Calculated properties

Ca-W co-doped m-ZrO2 (P21/c), 6.25 cat% Ca and 6.25 cat% W, cell and ions relaxed to zero stress, single Zr28Ca2W2O64 SQS cell / HSE06 on r2SCAN+rVV10 geometries (remark: not checked against measurements) / highest filled level relative to the polar Pca21 phase's (aligned at the anions): -0.03 eV / lowest empty level relative to the polar Pca21 phase's (aligned at the anions): -0.09 eV
tetragonal (P42/nmc) phase of Hf0.75Zr0.25O2 doped with Ca on 6.25% of cation sites, with 3.12% of the O sites vacant for charge compensation, cell and ions relaxed to zero stress, single Hf23Zr7Ca2O62 SQS cell / HSE06 on r2SCAN+rVV10 geometries (remark: not checked against measurements; the tetragonal cell is distorted, and is tetragonal only on average) / highest filled level relative to the polar Pca21 phase's (aligned at the anions): -0.01 eV / lowest empty level relative to the polar Pca21 phase's (aligned at the anions): 0.59 eV
non-polar orthorhombic (Pbcn) Hf0.5Zr0.5O2 with Mg on 6.25% of the cation sites and Ta on 12.5% of the cation sites, stress-free, one quasi-random Hf13Zr13Ta4Mg2O64 cell / HSE06 on r2SCAN+rVV10 geometries (remark: not checked against measurements) / highest filled level relative to the polar Pca21 phase's (aligned at the anions): -0.20 eV / lowest empty level relative to the polar Pca21 phase's (aligned at the anions): 0.11 eV
cation-anion co-doped ZrO2 (Gd on 12.5% of metal sites, F on 6.25% of anion sites) in the antipolar orthorhombic Pbca phase, cell and ions relaxed to zero stress, single Zr28Gd4O60F4 SQS cell / HSE06 on r2SCAN+rVV10 geometries (remark: not checked against measurements; 4f levels left out) / highest filled level relative to the polar Pca21 phase's (aligned at the anions): -0.07 eV / lowest empty level relative to the polar Pca21 phase's (aligned at the anions): -0.13 eV
antipolar Pbca phase of ZrO2 with Mg and Mo substituted on 6.25% and 6.25% of the cation sites, respectively, cell and ions relaxed to zero stress, single Zr28Mg2Mo2O64 SQS cell / HSE06 on r2SCAN+rVV10 geometries (remark: not checked against measurements) / highest filled level relative to the polar Pca21 phase's (aligned at the anions): -0.12 eV / lowest empty level relative to the polar Pca21 phase's (aligned at the anions): -0.07 eV
P42/nmc HfO2 containing 3.12 cation% Ca, compensating O vacancies on 1.56% and further uncompensated O vacancies on 3.12% of the O sites, cell and ions relaxed to zero stress, single Hf31CaO61 SQS cell / HSE06 on r2SCAN+rVV10 geometries (remark: not checked against measurements; the tetragonal cell is distorted, and is tetragonal only on average) / highest filled level relative to the polar Pca21 phase's (aligned at the anions): 0.70 eV / lowest empty level relative to the polar Pca21 phase's (aligned at the anions): 0.21 eV
non-polar orthorhombic (Pbcn) HfO2 with La on 6.25% of the cation sites and V on 6.25% of the cation sites, stress-free, one quasi-random Hf28La2V2O64 cell / HSE06 on r2SCAN+rVV10 geometries (remark: not checked against measurements) / highest filled level relative to the polar Pca21 phase's (aligned at the anions): -0.24 eV / lowest empty level relative to the polar Pca21 phase's (aligned at the anions): 0.22 eV
(Ge,Ti)-codoped Hf0.5Zr0.5O2 in the non-polar Pbcn phase, with Ge on 3.12% and Ti on 3.12% of cation sites, cell and ions relaxed to zero stress, single Hf15Zr15GeTiO64 SQS cell / HSE06 on r2SCAN+rVV10 geometries (remark: not checked against measurements) / highest filled level relative to the polar Pca21 phase's (aligned at the anions): -0.35 eV / lowest empty level relative to the polar Pca21 phase's (aligned at the anions): 0.24 eV
non-polar orthorhombic (Pbcn) Hf0.5Zr0.5O2 with Se on 3.12% of the anion sites, cell and ions relaxed to zero stress, single Hf16Zr16O62Se2 SQS cell / HSE06 on r2SCAN+rVV10 geometries (remark: not checked against measurements) / highest filled level relative to the polar Pca21 phase's (aligned at the anions): -0.21 eV / lowest empty level relative to the polar Pca21 phase's (aligned at the anions): 0.20 eV
non-polar orthorhombic (Pbcn) Hf0.75Zr0.25O2 with Ga on 12.5% of the cation sites and compensating vacancies on 3.12% of the O sites, stress-free, one quasi-random Hf21Zr7Ga4O62 cell / HSE06 on r2SCAN+rVV10 geometries (remark: not checked against measurements) / highest filled level relative to the polar Pca21 phase's (aligned at the anions): -0.28 eV / lowest empty level relative to the polar Pca21 phase's (aligned at the anions): -0.42 eV
tetragonal (P42/nmc) ZrO2 with La on 12.5% of the cation sites and W on 6.25% of the cation sites, stress-free, one quasi-random Zr26La4W2O64 cell / HSE06 on r2SCAN+rVV10 geometries (remark: not checked against measurements; the tetragonal cell is distorted, and is tetragonal only on average) / highest filled level relative to the polar Pca21 phase's (aligned at the anions): -0.07 eV / lowest empty level relative to the polar Pca21 phase's (aligned at the anions): 0.40 eV
antipolar Pbca phase of HfO2 with Al and V substituted on 3.12% and 3.12% of the cation sites, respectively, cell and ions relaxed to zero stress, single Hf30AlVO64 SQS cell / HSE06 on r2SCAN+rVV10 geometries (remark: not checked against measurements) / highest filled level relative to the polar Pca21 phase's (aligned at the anions): -0.12 eV / lowest empty level relative to the polar Pca21 phase's (aligned at the anions): -0.05 eV